{"formula": "Sn2Ge5Si", "sg": "P3m1", "case": "In substituting for Sn (next to 1 Ge and 3 Si), 12.5% In", "xc": "rSCAN", "theoretical gap between filled and empty levels [eV]": 0.000}
{"formula": "ordered Sn0.125Si0.875", "sg": "R3m", "case": "neutral antisite Sn on the Si sublattice (site 4 of 7), 32-atom cell", "xc": "DFT (PBE)", "theoretical gap between filled and empty levels [eV]": 0.000}
{"formula": "3R graphite (C)", "case": "neutral C interstitial, 32-atom cell", "xc": "DFT (LDA)", "theoretical gap between filled and empty levels [eV]": 0.000}
{"formula": "TiSn2Se6", "case": "2D slab", "xc": "DFT (r2SCAN)", "theoretical gap between filled and empty levels [eV]": 0.129}
{"formula": "ordered Ta0.25Nb0.75P", "sg": "P1", "case": "Hf substitutional on Nb (site 1 of 3), 1 in 9", "xc": "AM05", "theoretical gap between filled and empty levels [eV]": 0.000}
{"formula": "ordered W0.5Mo0.5Se2", "sg": "Pmma", "case": "neutral W interstitial, 24-atom cell", "xc": "DFT (LDA)", "theoretical gap between filled and empty levels [eV]": 0.000}
{"formula": "ordered In0.25Ga0.75N", "sg": "P3m1", "case": "Sn substitutional on Ga (site 3 of 3), 16.7% Sn", "xc": "DFT (LDA)", "theoretical gap between filled and empty levels [eV]": 0.000}
{"formula": "HgMg4ZnS4Se2", "sg": "Cm", "case": "Bi substitutional on S (site 1 of 4), 1 in 8", "xc": "HSEsol", "theoretical gap between filled and empty levels [eV]": 0.713, "net spin moment of the cell [μB]": 1, "largest spin moment on one atom [μB]": 0.487}
{"formula": "HgZnSTe", "sg": "P3m1", "xc": "revTPSS", "theoretical gap between filled and empty levels [eV]": 0.000}
{"formula": "In4PAs2Sb", "sg": "Pm", "case": "neutral Sb-on-In antisite (next to 1 As, 1 P and 2 Sb), 32-atom cell", "xc": "PBE0", "remark": "doubtful: the step to a band edge, which was taken from another method's bands, may not hold here", "theoretical gap between filled and empty levels [eV]": 0.000}
{"formula": "ordered Ge0.625Si0.375", "sg": "P1", "case": "neutral vacant Ge site (site 10 of 10), 32-atom cell", "xc": "GFN1-xTB (tight binding)", "theoretical gap between filled and empty levels [eV]": 0.000}
{"formula": "ordered Mg0.5Cd0.5F2", "sg": "Cmmm", "case": "O substitutional on F (4-fold site), under +1.5% of biaxial strain in the (010) plane ({110} on the underlying tetragonal axes), 6.25% O", "xc": "HSE06@PBE", "theoretical gap between filled and empty levels [eV]": 3.600, "net spin moment of the cell [μB]": 1, "largest spin moment on one atom [μB]": 0.523}
{"formula": "ordered Ge0.375Si0.625", "sg": "Cm", "case": "neutral vacant Ge site (site 1 of 3), 32-atom cell", "xc": "GFN1-xTB (tight binding)", "theoretical gap between filled and empty levels [eV]": 0.000}
{"formula": "BP", "sg": "P6_3/mmc", "case": "neutral vacant B site, 48-atom cell", "xc": "r2SCAN+rVV10", "theoretical gap between filled and empty levels [eV]": 0.000}
{"formula": "zinc blende CdO", "case": "Y substitutional on Cd, 12.5% Y", "xc": "DFT (LDA)", "theoretical gap between filled and empty levels [eV]": 0.000}
{"formula": "rhombohedral FeF3", "sg": "R-3c", "case": "neutral Kr interstitial, 32-atom cell", "xc": "DFT (r2SCAN)", "remark": "not the ground state; doubtful", "theoretical gap between filled and empty levels [eV]": 1.337}